Simulation summary

Formula & Case & Theory & Remark & Result \\
\hline
NH$_2$(ads) on Al$_3$Sc(111), mixed Al–Sc termination & periodic surface cell of 1.16 square nanometres & rev-vdW-DF2 & not checked against measurements & E$_{form}$ per adsorbate (mean, 11.2 nm⁻², reference states NH$_3$(g), H$_2$(g)) -0.67 eV; E$_{form}$ per adsorbate (mean, 12.1 nm⁻², reference states NH$_3$(g), H$_2$(g)) -0.54 eV \\
P adlayer on the Si-terminated t-MoSi$_2$(112) surface & periodic surface cell of 1.24 square nanometres & r²SCAN+rVV10//rev-vdW-DF2 & not checked against measurements; the surface itself rearranges; may be far too high, as forms that rebuild the surface were set aside & E$_{form}$ per adsorbate (mean, 14.5 nm⁻², reference states PH$_3$(g), H$_2$(g)) -0.49 eV \\
SiF on Mo(321) & periodic surface cell of 1.11 square nanometres & RPBE//rev-vdW-DF2 & - & ΔE$_f$ per adsorbate at θ = 11.7 nm⁻² (ref. HF(g), SiH$_4$(g), H$_2$(g)) -1.85 eV \\
CHC* adlayer on Ni–Si-terminated NiSi(010) (cell axes b < a < c) & periodic surface cell of 1.16 square nanometres & r²SCAN+rVV10//rev-vdW-DF2 & not checked against measurements; the surface itself rearranges & E$_{form}$ per adsorbate (mean, 1.7 nm⁻², reference states CH$_4$(g), H$_2$(g)) 2.75 eV; E$_{form}$ per adsorbate (mean, 3.5 nm⁻², reference states CH$_4$(g), H$_2$(g)) 2.77 eV; E$_{form}$ per adsorbate (mean, 4.3 nm⁻², reference states CH$_4$(g), H$_2$(g)) 2.96 eV; E$_{form}$ per adsorbate (mean, 6.1 nm⁻², reference states CH$_4$(g), H$_2$(g)) 3.26 eV; E$_{form}$ per adsorbate (mean, 6.9 nm⁻², reference states CH$_4$(g), H$_2$(g)) 3.35 eV; E$_{form}$ per adsorbate (mean, 8.7 nm⁻², reference states CH$_4$(g), H$_2$(g)) 3.65 eV \\
atomic iodine overlayer on the ruthenium (0001) surface & periodic surface cell of 1.02 square nanometres & optB88-vdW//rev-vdW-DF2 & - & ΔE$_f$ per adsorbate at 6.9 nm^-2 vs. I2(g), mean -2.16 eV; ΔE$_f$ per adsorbate at 7.9 nm^-2 vs. I2(g), mean -1.83 eV; ΔE$_f$ per adsorbate at 8.8 nm^-2 vs. I2(g), mean -1.59 eV \\
adlayer of Cp on Si-terminated C54-TiSi2(111) & periodic surface cell of 1.82 square nanometres & r²SCAN+rVV10//rev-vdW-DF2 & not checked against measurements; lies above a mixture of thinner and denser layers in rev-vdW-DF2 & E$_{form}$ per adsorbate (mean, 2.8 nm⁻², reference states CH$_4$(g), H$_2$(g)) 6.36 eV \\
an adlayer of atomic Si on Si-terminated MnP-type RhSi(011) (axes b < a < c) & 1.58 nm² cell & optB88-vdW//rev-vdW-DF2 & not checked against measurements & E$_{form}$ per adsorbate (mean, 0.6 nm⁻², reference states SiH$_4$(g), H$_2$(g)) -0.47 eV; E$_{form}$ per adsorbate (mean, 2.5 nm⁻², reference states SiH$_4$(g), H$_2$(g)) -0.41 eV; E$_{form}$ per adsorbate (mean, 7.6 nm⁻², reference states SiH$_4$(g), H$_2$(g)) -0.25 eV; E$_{form}$ per adsorbate (mean, 10.1 nm⁻², reference states SiH$_4$(g), H$_2$(g)) -0.25 eV; E$_{form}$ per adsorbate (mean, 12.6 nm⁻², reference states SiH$_4$(g), H$_2$(g)) -0.24 eV; E$_{form}$ per adsorbate (mean, 15.2 nm⁻², reference states SiH$_4$(g), H$_2$(g)) -0.19 eV \\
adlayer of Cp on Si-terminated tetragonal WSi2(112) & periodic surface cell of 1.24 square nanometres & optB88-vdW//rev-vdW-DF2 & not checked against measurements & E$_{form}$ per adsorbate (mean, 0.8 nm⁻², reference states CH$_4$(g), H$_2$(g)) 4.74 eV; E$_{form}$ per adsorbate (mean, 1.6 nm⁻², reference states CH$_4$(g), H$_2$(g)) 4.83 eV; E$_{form}$ per adsorbate (mean, 2.4 nm⁻², reference states CH$_4$(g), H$_2$(g)) 4.88 eV; E$_{form}$ per adsorbate (mean, 3.2 nm⁻², reference states CH$_4$(g), H$_2$(g)) 4.92 eV; E$_{form}$ per adsorbate (mean, 4.0 nm⁻², reference states CH$_4$(g), H$_2$(g)) 5.02 eV; E$_{form}$ per adsorbate (mean, 4.8 nm⁻², reference states CH$_4$(g), H$_2$(g)) 5.26 eV \\
an adlayer of atomic H on Al-terminated NiAl(100) & 1.0 nm² cell & r²SCAN+rVV10//rev-vdW-DF2 & not checked against measurements & ΔE$_f$ per adsorbate at 14.1 nm^-2 vs. H$_2$(g), mean -0.28 eV; ΔE$_f$ per adsorbate at 16.1 nm^-2 vs. H$_2$(g), mean -0.26 eV; ΔE$_f$ per adsorbate at 20.1 nm^-2 vs. H$_2$(g), mean -0.20 eV; ΔE$_f$ per adsorbate at 23.1 nm^-2 vs. H$_2$(g), mean -0.16 eV \\
CN(ads) on Ti$_5$Si$_3$(0001), mixed Si–Ti termination & periodic surface cell of 1.44 square nanometres & r²SCAN+rVV10//rev-vdW-DF2 & not checked against measurements; the surface itself rearranges; at best metastable in rev-vdW-DF2; run without spin, with rev-vdW-DF2's change with spin added; the program warned about an electronic state & ΔE$_f$ per adsorbate at θ = 9.7 nm⁻² (ref. CH$_4$(g), NH$_3$(g), H$_2$(g)) 2.30 eV \\
Si(ads) on CoSi$_2$(111) with Si termination & periodic surface cell of 1.12 square nanometres & RPBE//rev-vdW-DF2 & not checked against measurements; at best metastable in rev-vdW-DF2; lies above a mixture of thinner and denser layers in rev-vdW-DF2 & E$_{form}$ per adsorbate (mean, 17.0 nm⁻², reference states SiH$_4$(g), H$_2$(g)) 0.04 eV; E$_{form}$ per adsorbate (mean, 18.8 nm⁻², reference states SiH$_4$(g), H$_2$(g)) 0.27 eV \\
an adlayer of acac on Ir(111) & 1.03 nm² cell, acac: acetylacetonate & RPBE//rev-vdW-DF2 & not checked against measurements; at best metastable in rev-vdW-DF2; a forced packing, past saturation & ΔE$_f$ per adsorbate at θ = 4.8 nm⁻² (ref. CH$_4$(g), H$_2$O(g), H$_2$(g)) 8.45 eV \\
Al(CH$_3$)(ads) on IrAl(110), mixed Al–Ir termination & periodic surface cell of 1.02 square nanometres & r²SCAN+rVV10//rev-vdW-DF2 & not checked against measurements; at best metastable in rev-vdW-DF2; a forced packing, past saturation & average formation energy per adsorbate at a coverage of 11.7 nm⁻², relative to bulk Al and gas-phase CH$_4$ and H$_2$ 0.12 eV \\
an adlayer of CN on Si-terminated IrSi(011) (axes b < a < c) & 1.57 nm² cell & r²SCAN+rVV10//rev-vdW-DF2 & not checked against measurements; the surface itself rearranges; lies above a mixture of thinner and denser layers in rev-vdW-DF2 & ΔE$_f$ per adsorbate at θ = 8.9 nm⁻² (ref. CH$_4$(g), NH$_3$(g), H$_2$(g)) 2.89 eV \\
SiH adlayer on the Si-terminated HfSi(210) surface (b < c < a) & periodic surface cell of 1.07 square nanometres & r²SCAN+rVV10//rev-vdW-DF2 & not checked against measurements & E$_{form}$ per adsorbate (mean, 14.0 nm⁻², reference states SiH$_4$(g), H$_2$(g)) -0.22 eV; E$_{form}$ per adsorbate (mean, 15.0 nm⁻², reference states SiH$_4$(g), H$_2$(g)) -0.15 eV \\
adlayer of Cp on Al-terminated θ-CuAl2(001) & periodic surface cell of 1.46 square nanometres & optB88-vdW//rev-vdW-DF2 & not checked against measurements; the surface itself rearranges & E$_{form}$ per adsorbate (mean, 4.8 nm⁻², reference states CH$_4$(g), H$_2$(g)) 5.47 eV; E$_{form}$ per adsorbate (mean, 5.5 nm⁻², reference states CH$_4$(g), H$_2$(g)) 5.78 eV \\
SiH on Pt(111) & periodic surface cell of 1.29 square nanometres & RPBE//rev-vdW-DF2 & the surface itself rearranges; at best metastable in rev-vdW-DF2; may be far too high, as forms that rebuild the surface were set aside & E$_{form}$ per adsorbate (mean, 9.3 nm⁻², reference states SiH$_4$(g), H$_2$(g)) -1.23 eV; E$_{form}$ per adsorbate (mean, 10.1 nm⁻², reference states SiH$_4$(g), H$_2$(g)) -1.05 eV \\
adlayer of NH on the Si-terminated (10$\bar{1}$2) surface of TaSi$_2$ & periodic surface cell of 1.53 square nanometres & RPBE//rev-vdW-DF2 & not checked against measurements & E$_{form}$ per adsorbate (mean, 0.7 nm⁻², reference states NH$_3$(g), H$_2$(g)) -0.60 eV \\
atomic fluorine overlayer on the rhodium (211) surface & periodic surface cell of 1.07 square nanometres & rev-vdW-DF2 & lies above a mixture of thinner and denser layers in rev-vdW-DF2 & ΔE$_f$ per adsorbate at 11.2 nm^-2 vs. F$_2$(g), mean -2.50 eV \\
atomic oxygen overlayer on the nickel (111) surface & periodic surface cell of 0.85 square nanometres & RPBE//rev-vdW-DF2 & not checked against measurements & ΔE$_f$ per adsorbate at 15.3 nm^-2 vs. O$_2$(g), mean -0.92 eV; ΔE$_f$ per adsorbate at 16.5 nm^-2 vs. O$_2$(g), mean -0.73 eV \\
adlayer of Cp on Al-terminated γ-TiAl(110) & periodic surface cell of 1.83 square nanometres & RPBE//rev-vdW-DF2 & not checked against measurements & E$_{form}$ per adsorbate (mean, 0.5 nm⁻², reference states CH$_4$(g), H$_2$(g)) 6.52 eV; E$_{form}$ per adsorbate (mean, 1.1 nm⁻², reference states CH$_4$(g), H$_2$(g)) 6.54 eV; E$_{form}$ per adsorbate (mean, 1.6 nm⁻², reference states CH$_4$(g), H$_2$(g)) 6.54 eV; E$_{form}$ per adsorbate (mean, 2.2 nm⁻², reference states CH$_4$(g), H$_2$(g)) 6.56 eV; E$_{form}$ per adsorbate (mean, 2.7 nm⁻², reference states CH$_4$(g), H$_2$(g)) 6.79 eV; E$_{form}$ per adsorbate (mean, 3.3 nm⁻², reference states CH$_4$(g), H$_2$(g)) 6.95 eV \\
an adlayer of atomic Sc on Sc/Si-terminated ScSi(010) (axes c < a < b) & 1.16 nm² cell & r²SCAN+rVV10//rev-vdW-DF2 & not checked against measurements; lies above a mixture of thinner and denser layers in rev-vdW-DF2; may include the slab's own magnetism & average formation energy per adsorbate with respect to solid Sc, 3.4 adsorbates/nm² 0.69 eV \\
an adlayer of atomic F on Al-terminated Al3Ti(110) & 1.4 nm² cell & optB88-vdW//rev-vdW-DF2 & not checked against measurements; lies above a mixture of thinner and denser layers in rev-vdW-DF2 & ΔE$_f$ per adsorbate at 2.1 nm^-2 vs. F$_2$(g), mean -4.35 eV; ΔE$_f$ per adsorbate at 4.3 nm^-2 vs. F$_2$(g), mean -4.36 eV \\
SiCl-covered Si-terminated ZrSi$_2$(021) (c < a < b setting) & periodic surface cell of 0.92 square nanometres & RPBE//rev-vdW-DF2 & not checked against measurements & ΔE$_f$ per adsorbate at θ = 1.1 nm⁻² (ref. SiH$_4$(g), HCl(g), H$_2$(g)) -1.31 eV; ΔE$_f$ per adsorbate at θ = 2.2 nm⁻² (ref. SiH$_4$(g), HCl(g), H$_2$(g)) -1.13 eV; ΔE$_f$ per adsorbate at θ = 3.3 nm⁻² (ref. SiH$_4$(g), HCl(g), H$_2$(g)) -1.03 eV; ΔE$_f$ per adsorbate at θ = 5.5 nm⁻² (ref. SiH$_4$(g), HCl(g), H$_2$(g)) -0.80 eV; ΔE$_f$ per adsorbate at θ = 6.6 nm⁻² (ref. SiH$_4$(g), HCl(g), H$_2$(g)) -0.71 eV; ΔE$_f$ per adsorbate at θ = 7.6 nm⁻² (ref. SiH$_4$(g), HCl(g), H$_2$(g)) -0.60 eV \\